First-principles data

formula & space group & case & theory & remark & result \\
\hline
Zn4AuIr3 & I4/mmm, No. 139 & 197Au Mössbauer spectroscopy & r2SCAN & - & quadrupole splitting (Au) -0.01 mm/s; field gradient Vzz (Au) -0.097 ×10²¹ V/m²; field gradient's asymmetry (Au) 0.00 \\
SbAs3 & Pmm2, No. 25 & - & r2SCAN & - & daylight through a 10 nm film 13 % \\
LiGeBO4 & I-4 & Al on Ge's site, in the growth that favours it most & r2SCAN with HSE06 band edges & further charges may be stable & formation energy with Fermi level at valence band top (charge 0) 1.68 eV; formation energy with Fermi level at valence band top (charge -1) 3.96 eV \\
cubic PbS(100)/thortveitite-type Lu2Si2O7(110) stack & - & - & r2SCAN+rVV10 with HSE06 band edges & this method missed its lab check & conduction offset (film less substrate) -3.26 eV \\